DFT results

Crystal & Symmetry & Case & Method & Remark & Result & expt. \\
\hline
Li1 Os1 Sn1 V1 & F$\bar{4}$3m & at the lattice parameters of LiNbOsSn & optB88-vdW & - & bulk modulus 114 GPa & - \\
β-SnSe & Cmcm & +1% [001] uniaxial strain & mBJ & - & hole mass (harmonic mean over directions) 0.124 m_e & unstrained SnSe (orthorhombic, distorted NaCl, Pnma): hole mass = 0.15 m_e \\
Fe1 Ni6 & R$\bar{3}$m & - & PBEsol+DMFT & - & calculated band gap 0.00 eV & - \\
CH7P7S4 & Pc & - & r2SCAN+rVV10 & doubtful: it includes the strain energy of another functional's geometry & formation energy 0.04 eV per atom & - \\
Ti8Ir3Ag & P4/mmm & - & DFT-PBEsol & - & calculated band gap 0.00 eV & - \\
Ba2CeSnO6 & Fm-3m & - & HISS & - & calculated smallest direct gap 5.220 eV & - \\
Cu2 Ge1 Se4 Zn1 & I$\bar{4}$ & - & DFT-r2SCAN & - & onset of strong absorption (10 per μm) 1.267 eV; reflectance at 589 nm 24.79 %; refractive index at 589 nm 2.660; extinction coefficient at 589 nm 0.867; refractive index at 193 nm 2.338; extinction coefficient at 193 nm 1.972 & - \\
O3 Pb1 V1 & P4/mmm & - & DFT-r2SCAN & - & formation energy -2.07 eV per atom & - \\
Fe1 Ge1 Mn1 & Pmmn & +2.4% biaxial strain in (001), no Poisson relaxation & DFT-PBEsol & - & calculated band gap 0.00 eV & - \\
Na2Li2MoO4 & C2/m & - & PBEsol+SOC & - & net magnetic moment 0.22 μB per atom & - \\
Ge1 Si1 & P$\bar{4}$m2 & - & B3LYP & - & calculated smallest direct gap 1.772 eV; median energy of the optical transitions 5.122 eV & - \\
Ba1 I1 O6 Rh1 & P312 & external pressure of 10 GPa & DFT-r2SCAN & doubtful: two programs disagree under PBEsol & hole mass (harmonic mean over directions) 3.795 m_e & - \\
Heusler TaCo$_2$Al & - & biaxially strained by +0.5% in the (001) plane & PET-OMat-S (machine-learned potential) & - & energy relative to the unstrained cell 0.611 meV/atom; mean in-plane stress, positive in tension 1.556 GPa & - \\
Cs1 Er1 O2 & R$\bar{3}$m & - & DFT-PBEsol & - & density 7.785 g/cm³; mean distance to the nearest neighbour 2.479 Å; lattice constant a 3.488 Å; lattice constant c 20.18 Å; mean distance from the Er site to its 6 nearest neighbours 2.296 Å & - \\
C1 Nb2 Se2 & R$\bar{3}$m & +2% biaxial strain in (0001), no Poisson relaxation & rev-vdW-DF2 & doubtful: the average over energy may be far from the value at the Fermi level itself, and can even change the other way & density of states within about 0.2 eV of the Fermi level 0.248 states/eV per atom & - \\
As2 Ta1 & C2/m & - & AK13 & - & calculated band gap 0.00 eV & - \\